DFT results

We ran r2SCAN+rVV10 on RuCpEt(CO)2 adsorbed on bare θ-TaN(0001), ending in Ta (molecular adsorption, coverage 1.12 nm⁻²) (remark: partly dissociated, with a bond stretched by over 18%; the surface is metastable, as it has a lower form; at best metastable, as a reacted form is lower in r2SCAN+rVV10) and found that its maximum adsorption-induced Ru–C bond length change is 2.272 Å and its largest change in C–C bond distance upon adsorption is 0.129 Å.